First-principles data

clean Rh(111), surface Rh atom (bonded to 9 Rh, and to 2 C of the adsorbate; 0.2 Å above the adsorbate-free surface's top heavy atom; one of 2 alike) beside reacted dicobalt hexacarbonyl tert-butylacetylene (split into C10H10Co2O4 (on Rh) and 2 × CO (on Rh)), coverage 1.01 per nm²
functional: r2SCAN on r2SCAN+rVV10 geometries
remark: other products may be lower
Rh Bader charge (ground state): 0.12 e
net Bader charge of the core-ionized rhodium atom, core-hole charge included: -0.01 e
range of initial-state Rh 3d5/2 core-level shifts among like atoms (max − min): 0.10 eV